DFT results

1. WFeB [Pnma, no. 62]: r²SCAN, with independent particles film extinction coefficient at 193 nm 2.37, film n at 193 nm 2.02, layer thickness d (OD = 3, λ = 193 nm) 44 nm
2. FeGa2N3 [Cmc21]: r²SCAN with the gap of HSE06, with independent particles film extinction coefficient at 193 nm 1.15, film n at 193 nm 2.12
3. CoFe2S3 [Pmmn]: r²SCAN with the gap of HSE06, with independent particles film extinction coefficient at 193 nm 0.80, film n at 193 nm 1.95
4. Na2VTe2 [R-3m, no. 166]: r²SCAN with the gap of HSE06, with independent particles film extinction coefficient at 193 nm 1.63, film n at 193 nm 2.11